{"formula": "uncovered (0001) face of ruthenium", "case": "W atom (in C5O5W; bonded to 5 C, and to 3 Ru of the surface) of the adsorbed product of the step W(CO)6 → W(CO)5* + CO*, adsorption density 0.99 nm⁻²", "xc": "RPBE ΔSCF on r2SCAN+rVV10 geometries", "remark": "its lab check passed, but had no case like this; its calibration, in a metal, may not carry over; the product may have lower forms; less sure for a transition metal in a compound", "BE(W 4f7/2) relative to the Fermi edge with single-line experimental calibration [eV]": 31.15}